Computed values

Fe₅Co₃PtNi(110) surface (P4mm), 7.7 Å film by PET-OMat-S (machine-learned potential) → surface energy 2.23 J/m²
K4HClBr2 (P2/m), Se substituting for Cl, 1 in 4 by AM05 (remark: doubtful: it includes the strain energy of another functional's geometry) → substitution energy 3.24 eV
Ag₃PSe₄ (Pmn2₁), Cr_Ag (site 2 of 2), 1 in 12 by SCAN+rVV10 → net spin moment of the cell 5 μB, largest spin moment on one atom 4.087 μB
AuCoO₂ (P6₃/mmc) by DFT-r2SCAN → lattice constant a 2.883 Å, lattice constant c 12.17 Å
NbIr (P4/mmm), Cr_Nb, 1 in 16 by r2SCAN-L (remark: doubtful: it includes the strain energy of another functional's geometry) → substitution energy 0.72 eV
Hf₂Mn₃Ge (R3̄m) by DFT-r2SCAN → density of states within about 0.4 eV of the Fermi level 0.832 states/eV per atom, spin polarisation near the Fermi level -39.10 %, largest spin moment on one atom 3.138 μB
PdNiSn₄(101) surface (P4/mmm), 7.3 Å film by HISS (remark: doubtful) → work function 4.61 eV
CoSeBr (C2/m), nanosheet, 4 layers by rVV10 → theoretical band gap 0.47 eV